| formula | symmetry | method | result |
|---|---|---|---|
| tetragonal Al$_3$AgCu$_2$ | P4/mmm, no. 123 | r2SCAN | lattice constant a 2.858 Å; lattice constant c 10.41 Å; density 6.168 g/cm³; mean distance to the nearest neighbour 2.615 Å; mean distance from Ag to its 8 nearest neighbours 2.861 Å |
| Al | P31m | PBEsol | lattice constant a 7.767 Å; lattice constant c 2.854 Å |